Simulation summary

Compound & Space group & Theory & Calculated E_g [eV] \\
\hline
orthorhombic WICl3 & Immm & HSEsol & 0.93 \\
orthorhombic Ag2Fe3O2F7 & Ima2 & r²SCAN+U & 1.92 \\
Al4(PO4)3(OH)3 & C2/c & r2SCAN & 6.57 \\
Ba5Ti3O11 & Amm2 & HSE06 & 3.63 \\
cubic Zr3Zn intermetallic & Pm-3m & LDA & 0.00 \\
orthorhombic potassium palladium telluride (K2PdTe2) & Immm & HSE06 & 0.94 \\
orthorhombic Cs2CuBi intermetallic & Cmcm & HSE06 & 1.35 \\
orthorhombic SrCaPb intermetallic & Pnma & HSE06 & 0.62 \\
orthorhombic BaSi6ON8 & Imm2 & r2SCAN & 4.79 \\
NaAl4As3Te2 & I-4m2 & HSEsol & 1.55 \\
tetragonal manganese tungsten oxide (Mn2WO5) & I41/amd & r²SCAN+U & 1.78 \\
orthorhombic potassium tritelluride & Cmc21 & HSE06 & 1.06 \\
trigonal cesium sodium lutetium chloride (Cs2NaLuCl6) & P-3m1 & HSE06 & 6.73 \\
(HClO)(Cl2) & P21/c & r²SCAN+D4 & 2.81 \\
tetragonal cesium copper carbide (CsCuC2) & P42/mmc & DD-r²SCANH with spin-orbit coupling & 3.83 \\
triclinic NbKrBr5 & P-1 & HSE06 & 2.57 \\